{"formula": "Hf2SnGeO8", "sg": "Cmm2", "case": "gallium dopant on a tin site, 1 in 4", "xc": "r2SCAN", "a-axis length [angstrom]": 6.645, "cell parameter along the b axis [angstrom]": 6.651, "c [angstrom]": 6.252, "mean dopant–neighbour distance over the 6 closest atoms [angstrom]": 2.015, "per-atom volume change ΔV/V0 [%]": -0.851}
{"formula": "(1 1 0) Ti5In4Al surface", "sg": "P4/mmm", "case": "8.3 Å film", "xc": "HSE06", "remark": "doubtful: it includes the strain energy of another functional's geometry", "surface formation energy [J/m²]": 1.52}
{"formula": "ZrIrAs", "sg": "P31m", "case": "neutral arsenic-on-iridium antisite, 27-atom cell, from the pure elements", "xc": "MACE-MPA-0 (machine-learned potential)", "defect formation enthalpy ΔHf [eV]": 1.47}
{"formula": "La2Pd3RuGe4", "sg": "P-4m2", "xc": "HSE12s", "DOS within ~0.4 eV of EF [states/eV per atom]": 0.364}
{"formula": "AlBiV2O8", "sg": "P-1", "xc": "WC", "remark": "doubtful", "hole eff. mass (directional harmonic avg.) [m0]": 1.340}
{"formula": "(0 1 0) CeY3S6 surface", "sg": "P21/m", "case": "5.9 Å film", "xc": "PBEsol", "valence band maximum below the vacuum level [eV]": 3.84}
{"formula": "Pd3Cu4", "sg": "Fmmm", "xc": "r2SCAN", "volume [Å^3/atom]": 13.0}
{"formula": "Ac2SiBr2", "sg": "P-3m1", "case": "nanosheet, 3 layers", "xc": "N12", "electron affinity (EA) [eV]": 4.06}